Calculated properties

Calculations on Sn3PdAgAu7 in Imm2, orthorhombic with PET-OMat-S (machine-learned potential) yield an E_form of -0.1 eV atom⁻¹.

With r2SCAN, we obtain for Bi3Zn2Mg2Na in R-3m, rhombohedral an E_form of -0.2 eV atom⁻¹.